Calculated properties

[PBE] TaNbSe2Te2 (P-6m2), V substituting for Nb, 1 in 4: density of states within about 0.4 eV of the Fermi level = 0.679 states/eV per atom, spin polarisation near the Fermi level = -10.33 %, net spin moment of the cell = 3.153 μB, largest spin moment on one atom = 1.725 μB
[PBE] orthorhombic ordered Hf0.2Ti0.8N (Immm, orthorhombic), (001) face, 7.6 Å thin film: mean distance to the nearest neighbour = 2.036 Å, distance between the film's outermost nuclei = 6.077 Å, shortest distance between two atoms = 1.998 Å
[r2SCAN] rutile MgF2 (P42/mnm), Zn substituting for Mg, 1 in 8: lattice constant a = 4.633 Å, lattice constant c = 3.057 Å, mean distance from the doped site to its 6 nearest neighbours = 2.027 Å, change in volume per atom = 0.825 %
[PBE] tetragonal Al2NiRu (P4/mmm, tetragonal) (remark: doubtful: it includes the strain energy of another functional's geometry): energy of formation = -0.7 eV per atom
[PBEsol] LiInAsCl (R3m), Se substituting for Cl, 1 in 7: substitution energy = 1.7 eV
[PBEsol] cubic NbNiSi (F-43m, cubic), substitutional iron on the nickel site, 1 in every 8 substituted: substitution energy = -1.2 eV
[r2SCAN+rVV10] tetragonal AuIn2 (P4/nmm, tetragonal), neutral indium vacancy (next to 5 Au and 8 In), 24 atoms/cell (remark: doubtful): density of states within about 0.4 eV of the Fermi level = 0.371 states/eV per atom
[PBEsol] Si2CGe (R3m), (11-20) surface, 6.7 Å film: work function = 4.5 eV
[WC] Ba4HfZrPb2O12 (I4/mmm): computed band gap = 0.4 eV
[PBEsol] monoclinic Co2Fe5Ni3 (P2/m, monoclinic), (110) face, 8.5 Å thin film: net moment = 1.8 μB per atom
[PBE] alpha-ThSi2-type LaSi2 (I41/amd), (100) surface, 6.4 Å film: work function = 3.6 eV
[PET-OMAD-S+D3(BJ) (machine-learned potential)] monoclinic InN6Y5 (C2/m, monoclinic): volume = 14 Å³ per atom
[PBEsol] hexagonal Au2CuSn3 (P-6m2, hexagonal): computed band gap = 0.0 eV
[PBE0@PBE] tetragonal caesium tetrachloropalladate(II) (P4/mmm, tetragonal) (remark: doubtful): computed widest gap near the Fermi level = 4.072 eV
[PBEsol] zinc-blende cadmium(II) sulfide (F-43m, cubic), (110) face, 10.3 Å thin film: surface energy = 0.4 J/m²
[LDA] tetragonal PdPtSi (I-4m2, tetragonal), (100) face, 10.1 Å thin film (remark: doubtful: it includes the strain energy of another functional's geometry): surface energy = 1.6 J/m²
[LDA] half-Heusler titanium nickel stannide, (110) face, 10.4 Å thin film: work function = 4.6 eV
[MACE-MPA-0 (machine-learned potential)] CsNC (Amm2), (010) surface, 17.2 Å film: surface energy = 0.2 J/m²
[rev-vdW-DF2] MgPt2Al (P21), (001) surface, 14.9 Å film (remark: doubtful): density of states within about 0.2 eV of the Fermi level = 0.338 states/eV per atom
[MACE-MPA-0 (machine-learned potential)] monoclinic Pb4S3SnTe2 (Cm, monoclinic), neutral lead vacancy (site 2 of 4), pure-element reservoirs, 30-atom supercell (remark: doubtful: it includes the strain energy of another functional's geometry): defect formation energy = 0.9 eV
[vdW-DF-cx] monoclinic Mo3S5Se (Cm, monoclinic) (remark: doubtful: it includes the strain energy of another functional's geometry): energy of formation = -1.0 eV per atom
[SCAN] monoclinic ordered Cs0.75Rb0.25AsO2 (Pm, monoclinic) (remark: doubtful: it includes the strain energy of another functional's geometry): energy of mixing from RbAsO2 and CsAsO2 in the Pbcm structure = 4.290 meV/atom
[SevenNet-0+D3(BJ) (machine-learned potential)] RbBr (Immm), Ba substituting for Rb, under +3% of biaxial strain in the (110) plane, 1 in 16: substitution energy = -1.4 eV
[PBE] orthorhombic nickel diantimonide (Pnnm, orthorhombic), (010) face, 15.7 Å thin film (remark: doubtful: it includes the strain energy of another functional's geometry): surface energy = 0.8 J/m²
[PBE] cubic niobium(IV) carbide, neutral carbon vacancy, 32 atoms/cell: density of states within about 0.4 eV of the Fermi level = 0.382 states/eV per atom
[r2SCAN] tetragonal diindium pentatelluride (I4/m, tetragonal) (remark: doubtful: it includes the strain energy of another functional's geometry): energy of formation = -0.3 eV per atom [measured: In2Te5 (phase not stated): formation enthalpy -175.3 kJ/mol (298.15 K)]
[r2SCAN+D4] rhombohedral InSSbTe2 (R3m, rhombohedral), substitutional phosphorus on the tellurium site (next to 3 Sb), 1 in every 14 substituted (remark: doubtful: it includes the strain energy of another functional's geometry): substitution energy = 0.8 eV
[r2SCAN] monoclinic ordered Ga0.75Al0.25P0.5As0.5 (Cm, monoclinic), (010) face, 9.8 Å thin film (remark: doubtful: it includes the strain energy of another functional's geometry): surface energy = 0.8 J/m²
[LDA] half-Heusler lithium zinc phosphide, neutral phosphorus-on-zinc antisite defect, 24 atoms/cell (remark: doubtful): net spin moment of the cell = 0.328 μB, largest spin moment on one atom = 0.033 μB
[HSE06@PBE] orthorhombic ordered Sn0.5Ge0.5Se (Pmc21, orthorhombic), atomically thin sheet, 3 ML: computed band gap = 0.8 eV
[HSE06] germanium-I, (001) face, H-capped slab of thickness 10.1 Å: computed smallest direct gap = 1.809 eV
[PBEsol] orthorhombic ordered Sr0.5Ca0.5CAs2 (Pmmm, orthorhombic), substitutional sodium on the strontium site, 1 in every 4 substituted (remark: doubtful: it includes the strain energy of another functional's geometry): substitution energy = 1.7 eV